crystal & symmetry & system & method & result \\
\hline
zinc-blende SiGe & F-43m & -1% biaxial strain in the (001) plane & PET-OMat-S (machine-learned potential) & E$_{strain}$ 2.106 meV/atom; mean biaxial stress (tension positive) -1.489 GPa \\
Br1 K1 O3 & R3m, #160 & under biaxial strain of +1.2% in the (0001) plane & DFT-PBEsol & E$_{strain}$ 0.481 meV/atom; mean biaxial stress (tension positive) 0.536 GPa \\
Ga1 N1 & - & under biaxial strain of -1% in the (0001) plane & GFN1-xTB (tight binding) & E$_{strain}$ 1.767 meV/atom; mean biaxial stress (tension positive) -2.219 GPa \\
InAl2NAs2 & I-4m2 & -1% biaxial strain in the (001) plane & DFT-PBE & E$_{strain}$ 1.557 meV/atom; mean biaxial stress (tension positive) -1.268 GPa \\
B1 N1 & Fmm2, #42 & under biaxial strain of +0.5% in the (010) plane & vdW-DF-cx & E$_{strain}$ 1.504 meV/atom; mean biaxial stress (tension positive) 5.389 GPa \\
Li1 Nb1 O2 & P6$_{3}$/mmc, #194 & under biaxial strain of +1.5% in the (0001) plane & DFT-PBEsol & E$_{strain}$ 6.592 meV/atom; mean biaxial stress (tension positive) 7.807 GPa \\
α-quartz SiO2 & P3121 & +1% biaxial strain in the (0001) plane & WC & E$_{strain}$ 0.524 meV/atom; mean biaxial stress (tension positive) 0.811 GPa \\
Mg2Si & Fm-3m & +2.4% uniaxial strain along [111], other dimensions held & DFT-PBEsol & E$_{strain}$ 4.253 meV/atom; uniaxial stress (tension positive) 2.628 GPa \\
beta-BaCu$_{2}$S$_{2}$ & - & under biaxial strain of -3% in the (001) plane & DFT-PBEsol & E$_{strain}$ 16.89 meV/atom \\
ZnO & F-43m & +3% biaxial strain in the (111) plane & Tersoff (force field) & E$_{strain}$ 14.58 meV/atom; mean biaxial stress (tension positive) 6.507 GPa \\
rutile SnO$_{2}$ & - & under biaxial strain of +0.75% in the (001) plane & rigid-ion Morse (force field) & E$_{strain}$ 1.717 meV/atom; mean biaxial stress (tension positive) 3.007 GPa \\
As2 B1 Ga1 & R3m, #160 & under biaxial strain of -0.75% in the (0001) plane & DFT (r2SCAN) & E$_{strain}$ 1.332 meV/atom; mean biaxial stress (tension positive) -1.638 GPa \\
Mg2 Sb2 Sr1 & P$\bar{3}$m1, #164 & under biaxial strain of -1% in the (0001) plane & PET-OMat-S+D3(BJ) (machine-learned potential) & E$_{strain}$ 1.670 meV/atom; mean biaxial stress (tension positive) -0.917 GPa \\
zincblende BP & - & +1% axial strain along [111] at fixed cross-section & PET-OMAD-S (machine-learned potential) & E$_{strain}$ 1.260 meV/atom; uniaxial stress (tension positive) 3.540 GPa \\
Nb3Sb & Pm-3n & -3.6% uniaxial strain along [001] & DFT (r2SCAN) & E$_{strain}$ 22.29 meV/atom; uniaxial stress (tension positive) -11.08 GPa \\
Al1 Ga1 N2 & R3m, #160 & uniaxially strained by -1% along [1$\bar{1}$00] & PET-OMAD-S+D3(BJ) (machine-learned potential) & E$_{strain}$ 0.971 meV/atom; uniaxial stress (tension positive) -2.856 GPa \\
rocksalt BaSe & - & under biaxial strain of -0.5% in the (001) plane & PET-MAD-S 1.6 (machine-learned potential) & E$_{strain}$ 0.539 meV/atom; mean biaxial stress (tension positive) -0.495 GPa \\
rutile GeO2 & P42/mnm & -1.5% biaxial strain in the (001) plane & rigid-ion Morse (force field) & E$_{strain}$ 6.981 meV/atom; mean biaxial stress (tension positive) -8.172 GPa \\
C2 Si1 Ti1 & P$\bar{4}$m2, #115 & under biaxial strain of -2% in the (110) plane & DFT-PBE & E$_{strain}$ 7.377 meV/atom; mean biaxial stress (tension positive) -5.151 GPa \\
Ti & Fm$\bar{3}$m, #225 & under biaxial strain of +1.6% in the (111) plane & GFN1-xTB (tight binding) & E$_{strain}$ 8.949 meV/atom; mean biaxial stress (tension positive) 3.748 GPa \\
zincblende ZnS & - & uniaxially strained by -2.4% along [111] & Stillinger-Weber (force field) & E$_{strain}$ 2.532 meV/atom; uniaxial stress (tension positive) -1.782 GPa \\
Li2 O1 & Fm$\bar{3}$m, #225 & (111) plane strained biaxially by +2.4%, remaining dimensions unchanged & rigid-ion Morse (force field) & E$_{strain}$ 8.018 meV/atom; mean biaxial stress (tension positive) 6.074 GPa \\
LiPN2 & I-42d & +1% uniaxial strain along [100] & MACE-MPA-0 (machine-learned potential) & E$_{strain}$ 0.537 meV/atom; uniaxial stress (tension positive) 1.825 GPa \\
zinc-blende AlP & F-43m & +1% biaxial strain in the (001) plane & PET-OMat-S (machine-learned potential) & E$_{strain}$ 1.591 meV/atom; mean biaxial stress (tension positive) 1.223 GPa \\